Simulation summary

Task: estimate the PBEsol result for La2Er2In2O in I4/mmm, #139.
Answer: heat of formation -1.21 eV atom⁻¹